First-principles data

formula; system; theory; remark; result
a-InGaZnO4 model prepared by cooling at 270 K/ps; "Ga atom (neighbours O at 1.82, 1.83, 1.89 and 1.90 Å; nearest metal Ga at 2.81 Å), defect-free, quenched sample 6"; r2SCAN ΔSCF; "not checked against measurements; a learned potential made the glass"; Ga 2p core-level shift (CLS) from the mean Ga binding energy in the pristine film -0.01 eV
amorphous form of Ga2O3; nearest metal to an H on metal at interstitial H (charge -1); HSE06 ΔSCF on r2SCAN geometries; "not checked against measurements; a learned potential made the glass; without the cell's charged background, about 0.2 eV higher per unit of positive charge; some sites aren't minima in HSE06; some sites include a lasting rearrangement of the glass; most sites probably have a lower form"; "mean shift in Ga 2p core-electron binding energy (ΔCEBE) across 16 sites where the atom is gallium, measured from that element's average in the defect-free film -0.38 eV; Ga 2p CLS (min. of 16 Ga sites, site BE minus average Ga BE in the defect-free film) -0.92 eV; shift in Ga 2p core-electron binding energy (ΔCEBE) from the Ga average of the film without defects, maximum of 16 gallium sites 0.11 eV; mean core-level binding-energy shift ΔEB of Ga 2p (9 sites bonded to 3 O and 1 H, zero at the Ga average of the defect-free film) -0.23 eV; mean core-level binding-energy shift ΔEB of Ga 2p (6 sites bonded to 4 O and 1 H, zero at the Ga average of the defect-free film) -0.50 eV"